- Cu₆AgCo (space group P4/mmm), neutral Co-on-Cu antisite defect (next to 4 Co and 8 Cu), 32-atom cell: PBEsol+DMFT largest paramagnetic-state d-shell local moment at long times 1.422 Bohr magnetons, highest instantaneous on-site magnetic moment of the d electrons 1.775 Bohr magnetons